## O2 Pt3 S2 Te2 (space group Cm, No. 8)
GGA-PBEsol results
bulk modulus: 77 GPa

## C5 N1 V3 Zr3 (space group P4/mmm, No. 123)
MACE-MPA-0 (machine-learned potential) results
bulk modulus: 236 GPa

## ordered InP0.6As0.4 (space group Imm2, No. 44)
GFN1-xTB (tight binding) results
bulk modulus: 61 GPa

## As2 Ba1 (space group C2/c, No. 15)
HSE results
bulk modulus: 40 GPa

## Ir5Pt (space group Cmmm)
HSE12s results
bulk modulus: 382 GPa

## Cd2 Hg4 S3 Se2 Te1 (space group P1, No. 1)
GGA-PBEsol results
bulk modulus: 53 GPa

## Ti3WCN (space group Imm2)
MACE-MPA-0 (machine-learned potential) results
bulk modulus: 184 GPa

## Mo2 Pt1 Rh1 (space group Pmmm, No. 47)
PET-MAD-S 1.6 (machine-learned potential) results
bulk modulus: 240 GPa

## O3 Sr1 Zn2 (space group Immm, No. 71)
GGA-PBEsol results
bulk modulus: 130 GPa

## Cs1 K1 S1 (space group P4/nmm, No. 129)
GGA-PBEsol results
bulk modulus: 18 GPa

## C2 Ge5 Hf1 Si6 (space group R3m, No. 160)
GGA-PBEsol results
bulk modulus: 96 GPa

## Cu4 Hf1 Ru1 (space group F-43m, No. 216)
GGA-PBEsol results
bulk modulus: 194 GPa

## ordered MgS0.2Te0.8 (space group R3m, No. 160)
PET-OMat-S (machine-learned potential) results
bulk modulus: 36 GPa

## As1 Zr3 (space group Pm-3n, No. 223)
GGA-PBEsol results
bulk modulus: 115 GPa

## As1 In4 N1 P2 (space group P3m1, No. 156)
GGA-PBEsol results
bulk modulus: 70 GPa

## Au1 In1 Pd2 Sn1 (space group P3m1, No. 156)
GGA-PBEsol results
bulk modulus: 127 GPa

## Al2 In1 (space group C2/m, No. 12)
GGA-PBEsol results
bulk modulus: 59 GPa

## ordered Ga0.2Al0.8As (space group I-4m2, No. 119)
GFN1-xTB (tight binding) results
bulk modulus: 65 GPa

## Ru5 Si4 Ta1 (space group P4/mmm, No. 123)
GGA-PBEsol results
bulk modulus: 276 GPa

## Au1 Fe4 Zr1 (space group F-43m, No. 216)
HSE results
bulk modulus: 135 GPa

## Cu2 Mo2 Rh1 Ru3 (space group Amm2, No. 38)
PET-OMat-S (machine-learned potential) results
bulk modulus: 243 GPa

## Hf3 Ni2 Ta1 (space group Fmm2, No. 42)
SevenNet-0 (machine-learned potential) results
bulk modulus: 152 GPa

## Ag2 Ge1 S2 Se2 Zn1 (space group C2, No. 5)
PET-OMAD-S (machine-learned potential) results
bulk modulus: 61 GPa

## ordered Ti0.25Hf0.75B (space group Pmm2, No. 25)
GGA-PBEsol results
bulk modulus: 202 GPa

## Pd3 Ta1 (space group Pmmn, No. 59)
MACE-MPA-0 (machine-learned potential) results
bulk modulus: 200 GPa

## ordered NbMo2.5W0.5 (space group I4/mmm, No. 139)
PET-MAD-S 1.6 (machine-learned potential) results
bulk modulus: 172 GPa

## Mg2 S1 Te2 Zn1 (space group Imm2, No. 44)
PET-OMat-S (machine-learned potential) results
bulk modulus: 42 GPa

## Ag1 Au2 Zn1 (space group P4mm, No. 99)
PET-MAD-S 1.6 (machine-learned potential) results
remark: doubtful: it relaxed to a cell whose proportions differ from the given one's by over 8%
bulk modulus: 102 GPa

## O4 Pd1 Sr2 (space group Cmmm, No. 65)
LDA results
bulk modulus: 105 GPa

## PdIn2 (space group Fm-3m)
GGA-PBEsol results
bulk modulus: 91 GPa

## Cu3SnTe4 (space group I-42m)
PET-OMAD-S (machine-learned potential) results
bulk modulus: 55 GPa

## ordered GaSb0.2As0.8 (space group I-4m2, No. 119)
PET-MAD-S 1.6 (machine-learned potential) results
bulk modulus: 60 GPa